a learned potential, on a structure that the potential relaxed and DFT didn't predicts that NaBaTaSiO$_6$ (space group F-43m) has a mean atomic volume of the structure optimised with a machine-learned potential and not with DFT of 11.08 Å^3/atom, a formation energy from a machine-learning potential on its own relaxed structure without DFT relaxation of -2.982 eV atom⁻¹ and a ML-potential decomposition energy (negative if stable, structure relaxed by the potential and not by DFT) of 168 meV atom⁻¹.
a learned potential, on a structure that the potential relaxed and DFT didn't gives Na4Fe3GaO8 (space group Cc) a mean atomic volume of the structure optimised with a machine-learned potential and not with DFT of 12.45 Å^3/atom, a formation energy from a machine-learning potential on its own relaxed structure without DFT relaxation of -1.849 eV atom⁻¹ and a ML-potential decomposition energy (negative if stable, structure relaxed by the potential and not by DFT) of 80 meV atom⁻¹.